Calculated properties

r2SCAN run on Al in Fm3̄m, Mo_Al + N_i defect complex, cell with 108 lattice sites, defect–defect distance 3.50 Å, 2 bridging host atoms, N 4-fold coordinated to Al finished: relaxation volume difference ΔΩ_rel (pair minus sum of isolated defects) = 1.0 Å³, maximum host-atom displacement = 0.19 Å, partial charge on molybdenum from Bader analysis = -2.19 e, closest Mo-Al contact = 2.72 Å, Mo off-site displacement = 0.09 Å, partial charge on nitrogen from Bader analysis = -2.46 e